{"compound": "Sr7W16AsO48", "space_group": "P1, no. 1", "method": "r2SCAN+U", "density [g/cm³]": 7.07, "energy above competing phases [meV/atom]": 122}
{"compound": "RbNa2Ag3P2", "space_group": "R-3m", "method": "a fit to the RPA's screening (on r2SCAN's bands)", "inverse range of the screening [Å⁻¹]": 1.16}
{"compound": "ordered Ga0.5Al0.5O", "space_group": "Ima2, no. 46", "system": "(110) surface plane", "method": "r2SCAN", "surface energy [J/m2]": 0.5}
{"compound": "nickel sulfate (NiSO4)", "space_group": "Cmcm, no. 63", "method": "r2SCAN+rVV10", "elongation of the equilibrium shape": 1.01, "flatness of the equilibrium shape": 1.32, "mean surface energy of the equilibrium shape [J/m²]": 0.88, "formation energy of a 5 nm particle [eV per atom]": -1.386, "sphericity of the equilibrium shape": 0.92}
{"compound": "Sr12Co6Si11O39(CO3)", "space_group": "P1", "method": "r2SCAN+U", "formation energy [eV/atom]": -2.9}
{"compound": "ordered CdSe0.8S0.2", "space_group": "Imm2, no. 44", "method": "r2SCAN+rVV10", "binding energy of a hydrogen-like donor [meV]": 15.8, "orbital radius of a hydrogen-like donor [Å]": 47.0, "static permittivity that screens a point charge": 9.7}
{"compound": "RbYTe2", "space_group": "P6_3/mmc, no. 194", "system": "(10-10) surface plane", "method": "r2SCAN+rVV10", "ionization energy [eV]": 4.3}
{"compound": "La5Ru3Ga2", "space_group": "I2_13, no. 199", "system": "(211) surface plane", "method": "r2SCAN", "surface energy [J/m2]": 1.0}
{"compound": "Ca2LuNbO6", "space_group": "P2_1/c, no. 14", "method": "HSE06", "calculated least direct gap [eV]": 5.01}
{"compound": "Zr4C3N", "space_group": "R-3m, no. 166", "system": "(01-18) surface plane", "method": "the study of adsorption in BEEF-vdW (on RPBE's structures)", "spread of the adsorption energy of O over BEEF-vdW's ensemble [eV]": 0.14}
{"compound": "Ca8La8Fe8Sn7RuO48", "space_group": "P1, no. 1", "method": "HSEsol", "volume [Å³/atom]": 12}
{"compound": "MnFe4Ga", "space_group": "P-1, no. 2", "method": "r2SCAN", "formation energy [eV/atom]": 0.0}
{"compound": "L12 trinickel silicide", "method": "r2SCAN, for its lowest face", "surface energy [J/m²]": 2.17, "work function [eV]": 5.08}
{"compound": "ordered Zr0.5Ti0.5S2", "space_group": "P-3m1, no. 164", "method": "HSE06+D3", "formation energy [eV/atom]": -1.6}
{"compound": "antiperovskite La3SnC", "system": "(210) surface plane", "method": "r2SCAN", "remark": "perhaps lowered by a distortion", "surface energy [J/m2]": 0.9}
{"compound": "Mg2SnO4", "space_group": "P4122", "system": "(210) surface", "method": "r2SCAN", "surface energy [J/m2]": 1.6}